Computed values

compound; symmetry; system; functional; result
ordered In0.6Ga0.2Al0.2Sb; No. 160; -; GGA-PBEsol; lowest Γ-point phonon frequency excluding acoustic modes (imaginary reported as negative) 26.51 cm⁻¹
ordered Rb0.5Na0.5Mg0.25Zn0.75As; No. 42; at a pressure of 1.5 GPa; HSE; volume per atom 24.1 Å^3/atom
PbLi2GeTe2SSe; No. 8; -; GGA-PBEsol; "harmonic mean of the directional hole effective masses 0.493 m0; shear modulus (VRH average) 12.50 GPa; Hill-averaged Young's modulus 31.19 GPa; highest Gamma-point phonon wavenumber of the calculated cell 358.6 cm⁻¹; ΔE_mix vs. Cm Li2PbGeS3Se and Cm Li2PbGeTe3Se 6.735 meV atom⁻¹; νH 0.247"
Al3In3NP5; No. 156; +1.5% [1-100] uniaxial strain; GGA-PBEsol; volume per atom 21.3 Å^3/atom